First-principles data

diamond cubic silicon (space group Fd-3m), Sb_Si–V_Si pair, charge 0, spin 1/2, about Cs symmetry, nucleus: Si with 4 Si at 2.36 Å, 3.83 Å from the atom with the most spin
functional: r²SCAN on HSE06 geometries
remark: the ground state is unsure
spin density integrated over the atom's Voronoi cell: 0.038 electrons

4H-silicon carbide (space group P6_3mc), Fe_Si, 4H polytype, charge -1, spin 5/2, on the hexagonal site of Si, about C3v symmetry, nucleus: C with 3 Si at 1.84 to 1.85 Å and 1 Fe at 2.01 Å, 2.01 Å from the atom with the most spin
functional: r²SCAN on HSE06 geometries
spin density integrated over the atom's Voronoi cell: 0.154 electrons